Computed values

We ran PBEsol on HSE06 geometries on Ni on the Al site in w-aluminium nitride (charge +1, spin 1, about C3v symmetry, nucleus: Al with 4 N at 1.89 Å, 5.03 Å from the atom with the most spin) (remark: may be spin-contaminated) and found that its ²⁷Al C_Q is 0.62 MHz and its site spin magnetisation (Voronoi-cell integration) is 0.001 electrons.